Calculated properties

| Compound | Symmetry | System | Theory | Remark | Highest Γ-point phonon frequency [cm⁻¹] |
|---|---|---|---|---|---|
| Cs6O2ClBr | Cmmm | - | MACE-MPA-0 (machine-learned potential) | without LO-TO splitting | 238 |
| C5H10N2O6 | P2_1 | at 2 GPa | rVV10 | without LO-TO splitting | 3527 |
| LaMg5 | F-43m | - | PET-OMAD-S (machine-learned potential) | without LO-TO splitting | 321 |
| magnesium aluminum selenide Mg3Al2Se6 | R3 | - | PBEsol | without LO-TO splitting | 354 |